crystal & space group & functional & formation energy from the elements [eV/atom] \\
\hline
MnO$_8$P$_2$Ra & C2/m & r²SCAN+U & -2.61 \\
C$_{12}$H$_{21}$CuN$_2$Si & P-1 & r²SCAN+rVV10 & -0.12 \\